Simulation summary

With MS-PBEl, we obtain for a Sn substitutional on Ti (Sn(Ti)) in NiAs-type TiS (sublattice concentration 1/18) a near-Fermi-level density of states (DOS, window half-width ≈ 0.4 eV) of 0.635 states/eV per atom. Calculations on the (100) surface plane of Sc₅PSe₄ [#87] (12.8 Å thin film) with HSE03 yield a calculated electronic band gap of 0.0 eV. Calculations on Ti₂N [#164] with DFT (PBEsol) yield a near-Fermi-level density of states (DOS, window half-width ≈ 0.4 eV) of 0.817 states/eV per atom. With HISS+SOC, we obtain for neutral antisite Zn on the Ir sublattice (Zn(Ir)) in Zn₂IrMgO₆ [#146] (cell size N_atoms = 40) a near-Fermi-level density of states (DOS, window half-width ≈ 0.4 eV) of 0.193 states/eV per atom. With r2SCAN meta-GGA, we obtain for the (001) surface of IrGa2O6 [Pnnm] (12.5 Å film) a ⟨dNN⟩ of 1.907 Å, a film thickness measured between the outermost atomic centers of 11.18 Å and a shortest interatomic contact of 1.875 Å. With HSE06 hybrid DFT, we obtain for a neutral Ti-on-Zr antisite in ZrTiSn [P31m] (27-atom cell, from the pure elements) (remark: doubtful: it includes the strain energy of another functional's geometry) a formation energy E_f of 0.8 eV. With AM05, we obtain for a neutral H interstitial (Hᵢ) in BiAuPd₁₄ [#123] (32-atom host supercell, chemical potentials taken from the elemental phases) (remark: doubtful: it includes the strain energy of another functional's geometry) a formation energy E_f of -0.4 eV. Calculations on the (010) surface of LaSbP2 [Cm] (11.9 Å film) with HSE06 hybrid DFT yield a CBM depth below vacuum of 4.2 eV. Calculations on the (100) surface plane of ordered In₀.₄Al₀.₆N [#5] (10.9 Å thin film) with N12 (remark: doubtful: it includes the strain energy of another functional's geometry) yield an E_surf of 2.5 J m⁻². Calculations on the (112̄0) surface plane of Li₂Ba₂SbBi [#187] (7.4 Å thin film) with DFT-LDA yield an E_vac − E_VBM of 3.5 eV. With BLYP, we obtain for the (0001) surface of RhAl3 [P63/mmc] (15.5 Å film) an electron work function of 3.7 eV. With DFT (PBEsol), we obtain for a nanosheet of InBi₃Sb₂Te₉ (remark: doubtful) an E_vac − E_VBM of 5.2 eV. With DD-r2SCANH, we obtain for the neutral O vacancy (V(O)) (2-fold site) in Al₅N₃O₃ [#25] (cell size N_atoms = 44) a calculated max. energy gap near EF of 4.848 eV and a calculated E_LUMO − E_HOMO of 4.848 eV. With DFT (PBEsol), we obtain for the neutral Zr vacancy (V(Zr)) (next to 4 C and 2 N) in Zr₃HfCN₃ [#99] (32-atom host supercell, chemical potentials taken from the elemental phases) a formation energy E_f of 6.0 eV. With DFT (PBEsol), we obtain for Al substituting for Ga in PuGa3 [P63/mmc] (1 in 18) (remark: not the ground state) a unit-cell edge length a of 6.132 Å, a c of 4.554 Å, an avg. dopant–NN distance (12 neighbors) of 2.955 Å and a volume change per atom of 0.065 %. With DFT (PBEsol), we obtain for a neutral Ca vacancy (14-fold site) in Ca3Au4Sn [R-3m] (32-atom cell, from the pure elements) a formation energy E_f of 2.1 eV. Calculations on GaBaSbF [#129] with r2SCAN meta-GGA yield a near-Fermi-level density of states (DOS, window half-width ≈ 0.4 eV) of 0.172 states/eV per atom. With PBEsol+DMFT, we obtain for a neutral H interstitial (Hᵢ) in V₄SbSe₈ [#119] (cell size N_atoms = 26) a long-time d-shell moment in the paramagnet (maximum over sites) of 1.037 Bohr magnetons and a max. instantaneous d moment of 2.054 Bohr magnetons. With PBEsol+D3, we obtain for an As substitutional on S (As(S)) (site 1 of 3) in orthorhombic ZnCu₂GeS₄ (sublattice concentration 1/16) a calculated max. energy gap near EF of 0.332 eV and a calculated E_LUMO − E_HOMO of 0.000 eV. When undoped ZnCu2GeS4 (orthorhombic, Pmn21) is measured, the band gap is 2.0 eV. With DFT (PBEsol), we obtain for LaBa₃S₄ [#13] a volume per atom of 29 Å^3/atom. Calculations on the neutral Zn vacancy (V(Zn)) (next to 6 Pt, 2 Rh and 4 Zn) in Zn₆Pt₅Rh [#10] (24-atom host supercell, chemical potentials taken from the elemental phases) with DFT (PBEsol) yield a formation energy E_f of 2.3 eV. With HSEsol, we obtain for the (010) surface plane of SnZnSc [#62] (8.6 Å thin film) a near-Fermi-level density of states (DOS, window half-width ≈ 0.2 eV) of 0.442 states/eV per atom. With DFT (PBEsol), we obtain for AlZr₃C₂ MAX phase a near-Fermi-level density of states (DOS, window half-width ≈ 0.4 eV) of 0.329 states/eV per atom. With r2SCAN+rVV10, we obtain for a neutral S vacancy (next to 3 Bi and 3 Pb) in Pb2Bi2S3Po2 [P-3m1] (36-atom cell) an average nearest-neighbor outward relaxation at the defect site of -0.070 Å and a displacement d_max of the most displaced host atom of 0.194 Å.